Computed values

At the r²SCAN molecular dynamics level, the recoil ejection of Hf from the surface of clean monoclinic HfO2(-111) surface (kick 25° from the outward normal at a random open azimuth to the Hf atom, which has 6 Hf-O bonds to the surface and lies 0.91 Å below the highest atom, 1.31 nm² cell at 0 K) (remark: not checked against measurements) shows an estimated kinetic energy of outward center-of-mass motion of escaped HfO2 for a recoil of 32.56 eV of 3.35 eV and an estimated kinetic energy of outward center-of-mass motion of escaped HfO2 for a recoil of 38.36 eV of 7.27 eV.